α-quartz SiO2(10-10) with 7.6 vicinal silanols per nm², etch step (*O)SiF3 + HCl(g) → *OH + SiClF3(g) (HCl breaking the last Si-O back bond; once the site has reacted with 2 HF), 1.31 nm² cell / RPBE//r2SCAN+rVV10 (remark: r2SCAN+rVV10 missed its lab check on barriers; a higher saddle may lie on the way) / E$_a$ (from the adsorbed state): 1.54 eV / energy of the transition state with respect to the infinitely separated reactants: 1.53 eV / reverse barrier from the adsorbed products: 1.36 eV